Computed values

zinc-blende BeS in F-43m / diffusion Monte Carlo on cohesion (with LDA's fixed nodes) / atomisation energy per atom calculated with diffusion QMC 4.40 eV/atom; vs measured: cohesive energy = 200 kcal/mol (four-coordinate structure)
Li₂FeCrO₄ in No. 166 / r2SCAN+U / D_calc 4.31 g/cm3 / formation energy ΔEcp relative to the most competing phases 19 meV/atom
monoclinic dicopper tin trisulfide / HSEsol / net spin moment 0.0 μB per atom
LiAgB₂O₄ in No. 1 / r2SCAN+rVV10 / net spin moment 0.0 μB per atom